First-principles data

formula & case & method & remark & thermochemical threshold energy at 0 K [eV] \\
\hline
electron-impact cracking of ZrCl(NH$_2$)$_2$ gas to ZrCl(NH$_2$)⁺ + NH$_2$ + 2e⁻ & - & CCSD(T)//ωB97X-D3(BJ) & not checked against measurements & 11.20 \\
H⁻ production by DEA to gas-phase AlHF with AlF as the neutral fragment & - & CCSD(T)//ωB97X-D3(BJ) & not checked against measurements & 0.65 \\
the gas-phase dissociative ionization e⁻ + MoPhF5 → MoPhF4⁺ (rearranged) + F + 2 e⁻ & - & PBE0-D3(BJ)//ωB97X-D3(BJ) & not checked against measurements; a ground state's spin is unsure & 11.49 \\
gas-phase ion-pair formation e⁻ + Ta(NtBu)(OH) → Ta(OH)⁻ + NtBu⁺ (rearranged) + e⁻ & - & B2GP-PLYP-D3(BJ)//ωB97X-D3(BJ) & not checked against measurements & 11.98 \\
gas-phase dissociative ionization e⁻ + Zn(iBu) → Zn + iBu⁺ (rearranged) + 2 e⁻ & - & B2GP-PLYP-D3(BJ)//ωB97X-D3(BJ) & not checked against measurements & 6.99 \\
gas-phase reaction e + MoCl$_5$(SH) → SH⁺ + MoCl$_5$ + 2e & - & B2GP-PLYP-D3(BJ)//ωB97X-D3(BJ) & not checked against measurements & 11.45 \\
Cl⁻ production by DEA to gas-phase SnCl$_3$(NiPr$_2$) with SnCl$_2$(NiPr$_2$) as the neutral fragment & - & r²SCAN-D4//ωB97X-D3(BJ) & not checked against measurements & -0.44 \\
the gas-phase ion-pair formation e⁻ + Cu(PH3) → Cu⁻ + PH3⁺ + e⁻ & - & r²SCAN-D4//ωB97X-D3(BJ) & not checked against measurements & 9.19 \\
the gas-phase dissociative electron attachment e⁻ + HfCl(NH2)3 → Hf(NH2)3⁻ + Cl & - & ωB97M-V//ωB97X-D3(BJ) & not checked against measurements & 5.35 \\
the gas-phase dissociative electron attachment e⁻ + GeH(vinyl) → Ge(vinyl) + H⁻ & - & B2GP-PLYP-D3(BJ)//ωB97X-D3(BJ) & not checked against measurements & 2.37 \\
electron-induced dipolar dissociation of gaseous GeH$_2$FCl into F⁻ and GeH$_2$Cl⁺ & - & B2GP-PLYP-D3(BJ)//ωB97X-D3(BJ) & not checked against measurements & 9.96 \\
electron-induced dipolar dissociation of gaseous SnClBr into Cl⁻ and SnBr⁺ & - & CCSD(T)//ωB97X-D3(BJ) & not checked against measurements & 7.43 \\
gas-phase dissociative ionization e⁻ + WO2Me2 → WO2Me⁺ + CH3 + 2 e⁻ & - & ωB97M-V//ωB97X-D3(BJ) & not checked against measurements & 12.27 \\
gas-phase dissociative electron attachment e⁻ + dmp → (CH3)2NCH2CHCH2 + H⁻ & parent molecule: 3-dimethylaminopropyl radical & ωB97M-V//ωB97X-D3(BJ) & not checked against measurements & 0.64 \\
the gas-phase ion-pair formation e⁻ + Ir(C5Me5)(C2H4) → Ir(C5Me5)⁻ + C2H4⁺ + e⁻ & - & PBE0-D3(BJ)//ωB97X-D3(BJ) & not checked against measurements & 12.44 \\
gas-phase dissociative ionization e⁻ + SnMe(NH2)2 → SnMe(NH2)⁺ + NH2 + 2 e⁻ & - & ωB97M-V//ωB97X-D3(BJ) & not checked against measurements & 9.61 \\
gas-phase ion-pair formation e⁻ + TiCp(OMe) → Ti(OMe)⁺ + Cp⁻ + e⁻ & - & B2GP-PLYP-D3(BJ)//ωB97X-D3(BJ) & not checked against measurements & 8.88 \\
the gas-phase dissociative electron attachment e⁻ + SnS2 → SnS⁻ + S & - & ωB97M-V//ωB97X-D3(BJ) & not checked against measurements & 1.39 \\
Br⁺ fragment ion production via e⁻ + IrBr(CO) → Ir(CO) + Br⁺ + 2e⁻ in the gas phase & - & B2GP-PLYP-D3(BJ)//ωB97X-D3(BJ) & not checked against measurements & 14.43 \\
gas-phase dissociative electron attachment e⁻ + IrCp(chd) → Ir(chd)⁻ + Cp & chd: 1,3-cyclohexadiene & B2GP-PLYP-D3(BJ)//ωB97X-D3(BJ) & not checked against measurements & 5.06 \\
gas-phase dissociative ionization e⁻ + GaH(NMe2)2 → Ga(NMe2)2⁺ + H + 2 e⁻ & - & PBE0-D3(BJ)//ωB97X-D3(BJ) & not checked against measurements & 9.57 \\
gas-phase DEA reaction TaF(NH$_2$) + e⁻ → Ta(NH$_2$)⁻ + F & - & PBE0-D3(BJ)//ωB97X-D3(BJ) & not checked against measurements; a ground state's spin is unsure & 6.15 \\
gas-phase dissociative electron attachment e⁻ + In(OiPr) → In + OiPr⁻ & - & r²SCAN-D4//ωB97X-D3(BJ) & not checked against measurements & 1.70 \\
the gas-phase dissociative electron attachment e⁻ + Mo(EtCp)(CO) → Mo(CO)⁻ + EtCp & - & ωB97M-V//ωB97X-D3(BJ) & not checked against measurements; a ground state's spin is unsure; spin-contaminated & 3.27 \\